r2SCAN meta-GGA run on amorphous In-Ga-Zn-O (In:Ga:Zn = 5:1:3), In atom (bonded to 5 O; to 6 O without the defect; 3.37 Å from the defect) at an O vacancy holding two H (charge +2; as one H on metal and a hydroxyl; the missing O was bonded to 2 In and 1 Zn; nearest metals In at 2.0 Å, In at 2.1 Å, Zn at 2.3 Å, In at 3.2 Å and Zn at 3.3 Å) (remark: not checked against measurements; a learned potential made the glass; without the cell's charged background, about 0.2 eV higher per unit of positive charge; with the core hole its sign may differ) finished: initial-state In 1s core-level binding energy shift relative to the In average in the defect-free film = 0.28 eV, change in the atom's initial-state In 1s binding energy on introducing the defect = -0.04 eV